Calculated properties

[GGA-PBE] ZrTa₃C₄ (space group Pm3̄m, no. 221) (remark: doubtful): mixing enthalpy with respect to Fm3̄m ZrC and Fm3̄m TaC = -9.321 meV per atom
[GGA-PBEsol] Ag₂InGe (space group P4/mmm, no. 123): minimum optical phonon frequency ω_min at the Γ point (imaginary modes negative) = 62.96 cm-1